| formula | space group | system | functional | result | experiment |
|---|---|---|---|---|---|
| MoO8V2 | No. 35 | +1% strain applied along the [001] axis | DFT (PBEsol) | lowest optical phonon at the zone centre (negative if imaginary) -117.4 cm⁻¹ | - |
| L12 trinickel silicide | - | +2% strain applied along the [110] axis | HSE06 hybrid DFT | lowest optical phonon at the zone centre (negative if imaginary) 186.0 cm⁻¹ | - |
| CdScGaSe2Te2 | C2 | - | MACE-MPA-0 (machine-learned potential) | lowest optical phonon at the zone centre (negative if imaginary) 41.07 cm⁻¹ | - |
| SiAs | I4mm | on the lattice of GeAs | r2SCAN meta-GGA | lowest optical phonon at the zone centre (negative if imaginary) 170.0 cm⁻¹; resistivity from phonons at 300 K (in the basal plane) 8.571 μΩ cm; resistivity from phonons at 300 K (along c) 69.04 μΩ cm; electron-phonon coupling constant λ 0.536; electrons' mean free path at 300 K 10.49 nm | - |
| AuCNb2 | No. 166 | - | DFT (PBEsol) | lowest optical phonon at the zone centre (negative if imaginary) 77.68 cm⁻¹ | - |
| Ir2PdTi3 | No. 123 | - | SevenNet-0 (machine-learned potential) | lowest optical phonon at the zone centre (negative if imaginary) 48.21 cm⁻¹ | - |
| Ag2ZrCl6 | R-3 | -1% biaxial strain in the (0001) plane | HSE06+D3(BJ) | lowest optical phonon at the zone centre (negative if imaginary) 19.87 cm⁻¹ | - |
| LiNiScSi | No. 216 | +2.4% biaxial strain parallel to (001) | DFT (PBEsol) | lowest optical phonon at the zone centre (negative if imaginary) 199.6 cm⁻¹ | - |
| η-AuSn4 | No. 68 | -1.6% biaxial strain parallel to (010) | r2SCAN meta-GGA | lowest optical phonon at the zone centre (negative if imaginary) 35.97 cm⁻¹ | - |
| La3Bi2Se | Immm | on the lattice of La3Bi2Te | r2SCAN meta-GGA | lowest optical phonon at the zone centre (negative if imaginary) 53.88 cm⁻¹ | - |
| TiSiO4 | I41/a | on the lattice of ZrSiO4 | DFT (PBEsol) | lowest optical phonon at the zone centre (negative if imaginary) 137.6 cm⁻¹; mean electronic relative permittivity 6.591; long-wavelength refractive index (mean over directions) 2.567; birefringence (extraordinary less ordinary index) -0.082 | - |
| orthorhombic zinc silicon nitride | No. 33 | -1% biaxial strain parallel to (001) | r2SCAN meta-GGA | lowest optical phonon at the zone centre (negative if imaginary) 146.9 cm⁻¹; mean electronic relative permittivity 4.779; long-wavelength refractive index (mean over directions) 2.186 | ZnSiN2 (Pna21): refractive index 2.179 (film, at 676.4 nm, in the basal plane, TE min guided mode, assumed to be n_x) |
| AsGa4In3P6 | No. 160 | +3% biaxial strain parallel to (0001) | HSE06 hybrid DFT | lowest optical phonon at the zone centre (negative if imaginary) 37.21 cm⁻¹ | - |
| AlLa2Te | No. 63 | - | PET-MAD-S 1.6 (machine-learned potential) | lowest optical phonon at the zone centre (negative if imaginary) 36.07 cm⁻¹ | - |
| Cs6Fr2SeTe3 | No. 42 | - | DFT (PBEsol) | lowest optical phonon at the zone centre (negative if imaginary) 30.55 cm⁻¹; mean electronic relative permittivity 3.764; long-wavelength refractive index (mean over directions) 1.940 | - |
| InSb2O4Br | P4/mmm | - | DFT (PBEsol) | lowest optical phonon at the zone centre (negative if imaginary) 56.74 cm⁻¹ | - |